Simulation summary

Formula & System & Method & Remark & Result \\
\hline
pristine AlN(10-10) & N atom (in H3N2; bonded to 2 H and N, and to Al of the surface; donating an H bond to N) of the adsorbed product of the step N2H4 → NHNH2* + H* (N2H4 dissociates at a bond to H), coverage 1.08 per nm² & PBEsol ΔSCF on r2SCAN+rVV10 geometries & its lab check passed, but had no case like this; the product may have lower forms & N 1s binding energy (referenced to the vacuum level of the adsorbate-free surface, calibrated to one measured line) 405.78 eV; XPS chemical shift of N 1s from the substrate component 4.43 eV \\
β-Si3N4(0001) (6.0 NH2/nm², 6.0 NH/nm²) & surface N atom (bonded to H and Si, and to Si of the adsorbate; donating an H bond to N; level with the adsorbate-free surface's top heavy atom) beside the adsorbed product of the step N-H* + SiH3(NSi2H6) → N-SiH2(NSi2H6)* + H2, coverage 0.67 per nm² & HSE06 ΔSCF on r2SCAN+rVV10 geometries & its lab check passed, but had no case like this; the product may have lower forms & N 1s binding energy (referenced to the vacuum level of the adsorbate-free surface, calibrated to one measured line) 401.45 eV; XPS chemical shift of N 1s from the substrate component 1.01 eV \\
aminated monoclinic HfO2(001) with 3.8 × 10¹⁴ cm⁻² bridging NH2 and 3.8 × 10¹⁴ cm⁻² bridging OH & surface N atom (bonded to 2 H and 2 Hf, and to Hf of the adsorbate; donating an H bond to Cl; 0.1 Å above the adsorbate-free surface's top heavy atom) beside intact adsorbed HfCl4, coverage 0.95 per nm² & r2SCAN ΔSCF on r2SCAN+rVV10 geometries & its lab check passed, but had no case like this; the surface is metastable, as it has a lower form & N 1s binding energy (referenced to the vacuum level of the adsorbate-free surface, calibrated to one measured line) 402.32 eV \\